Calculated properties

| Crystal | Space group | Case | Theory | Remark | Result | experimental value |
|---|---|---|---|---|---|---|
| Na3In2GaO6 | P-31m | +1% uniaxial strain along [0001] | DFT (r2SCAN) | - | E(ε) − E(0) 0.820 meV per atom; uniaxial stress (tension positive) 2.187 GPa | - |
| Cu3BS4 | I-42m | - | DFT (PBEsol) | - | electrical resistivity at 300 K 29.5 uOhm cm | - |
| HgZn3STe3 | P3m1 | +0.8% biaxial strain in the (10-10) plane | DFT (r2SCAN) | without LO-TO splitting | highest-frequency Γ mode without LO–TO splitting 300 cm-1 | - |
| Ga2AlN3 | P3m1 | - | PET-MAD-S 1.6 (machine-learned potential) | - | V/N 11.1 Å³/atom | - |
| AgGaSn2 | P4/mmm | - | r²SCAN+rVV10+SOC | - | ΔHf 0.16 eV per atom | - |
| ZnAl2SnBi4 | I-42m | - | hybrid DFT (HSE06) | - | V/N 33.4 Å³/atom | - |
| K2AlH5 | P4/mmm | - | PBEsol+D3(BJ) | - | ΔHf -0.29 eV per atom | - |
| Cs2SiS3 | C2/m | -1.5% uniaxial strain along [010] | DFT (PBEsol) | - | lowest zone-center optical phonon frequency (negative if imaginary) 29.27 cm-1; orientationally averaged electronic relative permittivity εr,∞ 3.650; long-wavelength refractive index n∞ averaged over polarisation directions 1.911 | - |
| Cs4Au2PSb | Amm2 | - | DFT (PBEsol) | - | electron effective mass m* 0.44 m_0 | - |
| Cu3InC | Pm-3m | on the lattice of Ni3InC | hybrid DFT (HSE06) | - | density of states N(E) averaged over approximately EF ± 0.2 eV 0.179 states/eV per atom | - |
| Ga2O3 | R-3 | - | r²SCANh | - | calculated lowest direct band-gap energy E_dir 4.568 eV | Ga2O3 (β, C2/m): smallest direct gap 4.9 eV (ARPES) |
| Sr4ZnCdP2As2 | Pm | - | MACE-MPA-0 (machine-learned potential) | doubtful: the cell and its end members may not have kept one structure | formation energy referenced to the P21/m phases of Sr2ZnPAs and Sr2CdPAs 5.649 meV per atom | - |